Calculated properties

Task: estimate the r2SCAN result for Cl on O's site next to Si on Zr's site in monoclinic ZrO2 [P21/c] (charge -1, on the O site with 3 Zr at 2.05 to 2.16 Å).
Answer: Q_O (Bader, single atom at r = 3.1 Å from the defect centre) -1.50 e, Q_O (Bader, single atom at r = 3.2 Å from the defect centre) -1.28 e, Q_Zr (Bader, single atom at r = 3.4 Å from the defect centre) 2.60 e, Q_Zr (Bader, single atom at r = 3.5 Å from the defect centre) 2.66 e, Q_O (Bader, single atom at r = 3.5 Å from the defect centre) -1.30 e and Q_Zr (Bader, single atom at r = 3.6 Å from the defect centre) 2.63 e

Task: estimate the transition-state theory with Eckart tunneling on ωB97M-V//ωB97X-D3(BJ) result for the gas-phase reaction GeHF3 + HF → GeF4 + H2 (remark: this method missed its lab check on rates).
Answer: log₁₀ reaction probability per collision (100 °C, high-pressure limit) -24.8, log₁₀ reaction probability per collision (200 °C, high-pressure limit) -20.4, log₁₀ reaction probability per collision (300 °C, high-pressure limit) -17.5 and log₁₀ reaction probability per collision (400 °C, high-pressure limit) -15.4

Task: estimate the PBEsol on r2SCAN+rVV10 geometries result for a (110)-oriented BaTiO3/BaZrO3 perovskite superlattice (1 and 1 cation planes in turn, stress-free, space group P4mm, pseudocubic axes a ≤ b) (remark: not checked against measurements).
Answer: mean Born dynamical charge of titanium in the a direction 6.25 e, bb component of the Born effective charge tensor averaged over Ti sites 6.25 e, mean cc component of the Born effective charge tensor of Ti 4.85 e, mean Born dynamical charge of oxygen in the a direction -3.05 e, bb component of the Born effective charge tensor averaged over O sites -3.05 e and mean cc component of the Born effective charge tensor of O -2.75 e

Q: What does r2SCAN give for a near-interface As vacancy at Al2O3 on cation-terminated In0.5Ga0.5As(001) (2.0 Å into the In0.5Ga0.5As from interface 1, the upper cation-terminated (001) face of In0.5Ga0.5As against Al2O3, at a site bonded to 2 Ga + 2 In) (remark: one site in one model; includes a wider rearrangement of the stack; not converged with the cell's size; the same calculation in HSE06 missed its lab check)?
A: The U_eff (q = -2) is -0.57 eV.